Calculated properties

Calculations on the (100) cubic TiFeIrIn surface in F-43m (FeIr termination above TiIn and, on the other side, TiIn termination above FeIr) with r2SCAN yield an average surface formation energy of 2.02 J/m^2 and an average of the principal surface stresses (mean of both faces, tension positive) of 2.8 N/m.
Calculations on the (0001) hexagonal Zr3RhPd2Al3 surface in P-62m (Zr3Rh termination above Pd2Al3 and, on the other side, Pd2Al3 termination above Zr3Rh) with r2SCAN yield an average surface formation energy of 1.98 J/m^2 and an average of the principal surface stresses (mean of both faces, tension positive) of 1.8 N/m.
Calculations on the (110) tetragonal AgCuIn2Te4 surface in I-4 (CuInTe2 termination above Te and, on the other side, Te termination above AgIn) with r²SCAN+rVV10 yield an average surface formation energy of 0.43 J/m^2 and an average of the principal surface stresses (mean of both faces, tension positive) of 0.4 N/m.
With r2SCAN, we obtain for the (101) tetragonal Ni4FeS4 surface in I-42m (Ni termination above S, Ni, S and NiFe and, on the other side, S termination above Ni, S and NiFe) an average surface formation energy of 0.68 J/m^2 and an average of the principal surface stresses (mean of both faces, tension positive) of -1.0 N/m.
Calculations on the (101) surface of Pd3As in I-4 (ending in Pd over Pd and PdAs and, on the other side, ending in As over Pd) with r2SCAN yield an average surface formation energy of 1.30 J/m^2 and an average of the principal surface stresses (mean of both faces, tension positive) of 1.6 N/m.
With r²SCAN+rVV10, we obtain for the (11-1) surface of ZnSnSbAs in Cc (ending in half a plane of Zn over As and Zn and, on the other side, ending in half a plane of Zn over Sb) an average surface formation energy of 0.79 J/m^2 and an average of the principal surface stresses (mean of both faces, tension positive) of 1.0 N/m.
With r²SCAN+U, we obtain for the (11-20) rhombohedral Bi2NiTiO6 surface in R3 (2 O termination above O and, on the other side, O termination above O and O) an average surface formation energy of 1.07 J/m^2, an occupied surface-state energy referenced to the valence band top of 0.58 eV, an energy of the lowest unoccupied surface state below the CBM of 0.20 eV and an average of the principal surface stresses (mean of both faces, tension positive) of 1.0 N/m.
Calculations on the (10-10) hexagonal LaIr3B2 surface in P6/mmm (LaIr termination above B and, on the other side, B termination above 2 Ir) with r2SCAN yield an average surface formation energy of 2.24 J/m^2 and an average of the principal surface stresses (mean of both faces, tension positive) of 1.8 N/m.
With r2SCAN, we obtain for the (100) orthorhombic Co2Ni surface in Cmcm (Ni termination above Co and, on the other side, Co termination above Co) an average surface formation energy of 2.70 J/m^2 and an average of the principal surface stresses (mean of both faces, tension positive) of 1.7 N/m.
Calculations on the (103) surface of SrFeCoGe2 in I-4m2 (ending in Fe over Ge and, on the other side, ending in Co over Ge) with r2SCAN yield an average surface formation energy of 0.94 J/m^2 and an average of the principal surface stresses (mean of both faces, tension positive) of 0.0 N/m.
Calculations on the (001) orthorhombic Sc5TiZn6 surface in Cmmm (3 Zn termination above Sc2Ti and, on the other side, 3 Sc termination above 3 Zn) with r2SCAN yield an average surface formation energy of 1.63 J/m^2 and an average of the principal surface stresses (mean of both faces, tension positive) of 1.4 N/m.
With r²SCAN+U, we obtain for the (011) triclinic CoMnV4O12 surface in P1 (4 O termination above 2 V and 2 O) an average surface formation energy of 0.56 J/m^2, an occupied surface-state energy referenced to the valence band top of 0.48 eV and an average of the principal surface stresses (mean of both faces, tension positive) of 0.1 N/m.
Calculations on the (0001) hexagonal LaVGe3 surface in P6_3/mmc (LaGe3 termination above V and, on the other side, V termination above LaGe3) with r2SCAN yield an average surface formation energy of 1.29 J/m^2 and an average of the principal surface stresses (mean of both faces, tension positive) of -0.2 N/m.
With r2SCAN, we obtain for the (001) tetragonal ZrTa4Nb5 surface in P4/mmm (Zr termination above Nb and, on the other side, Nb termination above Ta) an average surface formation energy of 1.72 J/m^2 and an average of the principal surface stresses (mean of both faces, tension positive) of 1.9 N/m.
With r2SCAN, we obtain for the (110) monoclinic Nb6O surface in C2/m (Nb termination above Nb and Nb and, on the other side, Nb termination above O) an average surface formation energy of 2.42 J/m^2 and an average of the principal surface stresses (mean of both faces, tension positive) of 1.9 N/m.
Calculations on the (110) monoclinic Sc2Si9B36C surface in Cm (SiB2 termination above 2 B and, on the other side, B termination above Sc) with r2SCAN yield an average surface formation energy of 2.38 J/m^2 and an average of the principal surface stresses (mean of both faces, tension positive) of 1.6 N/m.